With rev-vdW-DF2//r2SCAN+rVV10, we obtain for the ligand transfer F* + HI → I* + HF, which hands I to a top Sc atom (originally bonded to 5 F) on 5-coordinated surface site of ScF3 (100) (1.62 nm² cell) (remark: r2SCAN+rVV10 missed its lab check on barriers; a barrierless path may exist; a higher saddle may lie on the way; a more strongly bound state lies off this path; the saddle covers only a later part of the step; the saddle may be that of another motion) an overall activation energy with desorption included, taken as the largest climb from any state to a later one of 0.81 eV.
Calculations on the recoil ejection of GeCl from the surface of Si0.5Ge0.5(100)-(2×1), with one H on each dimer atom, then modified (H replaced by Cl: 6.5 per nm²) (kick along the outward normal to the group GeCl as a whole, which has 2 Ge-Ge and 1 Ge-Si bonds to the surface and whose Ge lies 2.05 Å below the highest atom, 1.22 nm² cell at 0 K) with r2SCAN+rVV10 on r2SCAN geometries (remark: not checked against measurements) yield an energy to remove a neutral GeCl fragment to infinity without any relaxation of 5.34 eV.
Calculations on the band of the rock of NH2 bonded to Si (the 2nd highest in wavenumber of 3 such; one mode per cell) at the reacting site after the step N-H* + Hf(NMe2)4 → N-Hf(NMe2)3* + HNMe2 on β-Si3N4(0001) with 6.0 NH2 and 6.0 NH per nm² (1.5 nm² cell) with PBEsol (remark: not checked against measurements; the product may have lower forms) yield an IR intensity per cell with the field normal to the surface of 0.9 km/mol.
Calculations on interstitial H near the interface of SiO2 on the polar faces of GaN (1.6 Å into the amorphous SiO2 from interface 1, the Ga face, (0001), of GaN against SiO2, bonded to 1 O at charge +1, bonded to 1 Ga at charge -1, Fermi level at the VBM of GaN, against H2 molecules) with HSE06 (remark: one site in one model; not checked against measurements) yield a formation energy, charge state +1 of -2.53 eV and a formation energy, charge state -1 of 2.43 eV.
Calculations on Co on Ga's site in GaAl3P4 [P-43m] (an ordered alloy) with HSE06 (remark: a charge may not be stable; this method missed its lab check) yield a highest stable charge q of 1 e.
Calculations on the reaction Pb(NH3)* + NH3(g) → Pb(NH3)2* at a top Pb atom (originally bonded to 7 F) on (111)-oriented β-PbF2 surface (1.35 nm² cell) with r2SCAN+rVV10 (remark: not checked against measurements; a state may be metastable) yield a ligand uptake energy (negative = exothermic) of -0.35 eV.
With rev-vdW-DF2, we obtain for MoO2Cl2(ads) → MoO2Cl(ads) + Cl(ads) on Mo(110) at an Al precoverage of 14.3 nm⁻² (1.12 nm² cell) (remark: this method missed its lab check on clean surfaces' barriers) a saddle-point energy with respect to the gaseous reactant of -3.33 eV and a transition-state destabilisation relative to the clean surface, both energies referenced to the gas (positive = less stable) of 1.16 eV.
With r2SCAN+rVV10, we obtain for AsH3 adsorbed on GaN(0001) with OH on 3/4 of the top Ga atoms and H2O on the remaining 1/4 (coverage 0.95 per nm², intact) (remark: the slab has an unscreened polarization field; the surface is metastable, as it has a lower form) a surface distortion energy of 0.01 eV, an adsorbate contribution to the deformation energy of 0.00 eV, an interaction energy between the distorted adsorbate and distorted surface of -0.23 eV, a nonlocal dispersion component of E_ads of -0.13 eV, an adsorption-induced change in zero-point energy of 0.03 eV and a highest normal-mode wavenumber of the adsorbate in the harmonic approximation of 2204 1/cm.
Calculations on the gas-phase protolysis InCl2F + HCl → InCl3 + HF with CCSD(T)//ωB97X-D3(BJ) yield a ΔHr(T = 298 K) of -56.2 kJ/mol.
Calculations on a Zn atom (neighbours O at 1.96, 1.96, 2.03 and 2.14 Å; nearest metal Zn at 2.88 Å) in non-crystalline Ga-Zn oxide of metal composition Ga:Zn = 1:5 (defect-free, quenched sample 7) with HSE06 ΔSCF on r2SCAN geometries (remark: not checked against measurements; a learned potential made the glass) yield a Zn 2p XPS binding energy shift vs. the mean over Zn atoms in the defect-free film of 0.18 eV.
With DD-PBE0 on HSE06 geometries, we obtain for the complex formed by a titanium substitutional on hafnium and a lanthanum substitutional on zirconium (Ti_Hf–La_Zr) in HfO4Zr [Pc] (polar orthorhombic phase, Hf and Zr in alternate (001) planes, charge 0, spin 1/2, about C1 symmetry, nucleus: O with 1 O at 2.13 Å, 1 Hf at 2.14 Å, 2 Zr at 2.17 to 2.22 Å and 1 Ti at 2.59 Å, with the most spin) (remark: a lower, rearranged state exists) an isotropic hyperfine parameter a for ¹⁷O of -62.7 MHz, a ¹⁷O anisotropic hfi parameter (A∥ − a)/2 of -84.8 MHz, an oxygen-17 quadrupole coupling constant (QCC) of -8.17 MHz and a Voronoi atomic spin population ρ of 0.521 electrons.
Calculations on the decomposition of surface-bound CH3CH2OH to surface-bound CH3CH2O and H on Ru(0001) with 2.9 coadsorbed CH2CHCH2 per nm² (1.02 nm² cell) with optB88-vdW//rev-vdW-DF2 (remark: the same calculation in rev-vdW-DF2 missed its lab check on clean surfaces' barriers) yield an ETS − EIS, with the adsorbed reactant as initial state of 0.43 eV and a transition-state energy relative to the separately adsorbed products of 1.12 eV.
With B3LYP-D4/C-PCM, we obtain for the first transition state in the aqueous cleavage of the Si-Si bond of SiH2-SiH2 in the ring SiH2(SiH2)5 (a cluster model of amorphous silicon) by F⁻ (3 further explicit waters, etchant at 1 mol/L, associative path; at this point: Si-F forms) a Si-Si bond distance (bond to the leaving group) of 2.345 angstrom, a magnitude of the unstable-mode frequency of 92 1/cm, a length of the partially formed Si-F bond of 2.127 angstrom and a ∠(forming bond, bond to LG) of 86 degrees.
With HSE06-D3(BJ)//r2SCAN+rVV10, we obtain for the etch step I2(g) → I (held as an anion, near the surface but with no covalent bond to it) + I (on a further Si), with the surface's Si-Si parted, and Si-H formed (the first reaction of I2 near the Si-Si back bond of (*Si)SiI3; once the site has reacted with 2 HI) on H-Si(100) surface (2×1, 1 H on each dimer atom) (1.18 nm² cell) (remark: not checked against measurements) a binding energy of the reactant to the surface (negative if bound) of -0.67 eV and a product energy minus the sum of the isolated reactant energies of -0.20 eV.
Calculations on Ir on Zn's site in wurtzite ZnO [P63mc] (net spin 2 μB at charge +1 and 3 μB at charge 0) with HSE06 (remark: a lower electronic state was found; such energies were too low in their lab check) yield an E_abs for electron photoemission to the conduction band from q = 0 (vertical) of 1.72 eV and a vertical emission energy for radiative capture of a hole by the defect in charge state 0 of 0.82 eV.
With r2SCAN, we obtain for interstitial Au in MgAl2O4 spinel [Fd-3m] a Bader charge of the Au atom in charge state +5 of 1.66 e, a Bader charge of the Au atom in charge state +4 of 1.40 e, a Bader charge of the Au atom in charge state +3 of 1.11 e, a Bader charge of the Au atom in charge state +2 of 0.73 e, a Bader charge of the Au atom in charge state +1 of 0.25 e and a Bader charge of the Au atom in charge state -1 of -0.98 e.